DFT results

Task: estimate the r²SCAN result for a substitutional molybdenum impurity at the iridium site in L10 VIr in #123 (1 in 16).
Answer: substitution energy 1.33 eV

Q: What does PET-OMat-S (machine-learned potential) give for CaIr2SiGe in I4mm?
A: The isotropic shear modulus μ (Hill approximation) is 75.56 GPa, the isotropic Young's modulus in the Voigt–Reuss–Hill (VRH) scheme is 189.1 GPa, the elastic stiffness constant C11 is 250.4 GPa, the elastic stiffness constant C12 is 94.35 GPa, the elastic stiffness constant C13 is 69.59 GPa and the elastic stiffness constant C33 is 190.2 GPa.

Task: estimate the LDA result for a (1 0 0)-oriented surface of orthorhombic ZrTiAs2Te2 in #44 (7.2 Å film).
Answer: work function Φ 4.78 eV

Q: What does PBEsol give for a substitutional mercury impurity at the gallium site (site 2 of 2) in monoclinic CaGa4O7 in #15 (1 in 8)?
A: The substitution energy is 5.96 eV.

Task: estimate the v2-sregTM result for Ni substituting for Pt (site 3 of 3) in Pt5P2 in C2/c (10% Ni).
Answer: near-Fermi-level density of states (DOS, window half-width ≈ 0.4 eV) 0.454 states/eV per atom

Measurements on bulk Au0.5Pt0.5 (alloy) find a band gap of 0 eV (metallic, no gap).
Q: What does HSE06 give for a (1 0 1)-oriented surface of tetragonal PtAu in #129 (10.6 Å film)?
A: The theoretical energy band gap is 0.00 eV.

Q: What does HSE06 give for a neutral aluminum vacancy (next to 8 Al and 4 Ti) in tetragonal TiCrAl6 in #123 (32-atom cell)?
A: The near-Fermi-level density of states (DOS, window half-width ≈ 0.4 eV) is 0.320 states/eV per atom, the spin polarization near the Fermi level is -29.13 %, the total spin moment per cell is 12.32 μ_B and the maximum spin magnetic moment on a single atom is 3.259 μ_B.

Task: estimate the HSE06 result for a substitutional tin impurity at the gallium site in orthorhombic Y3GaS6 in #36 (1 in 4) (remark: doubtful: it includes the strain energy of another functional's geometry).
Answer: substitution energy 2.06 eV